## PdRhTi4 (P4/mmm)
DFT-PBEsol results
formation energy from the elements: -0.55 eV/atom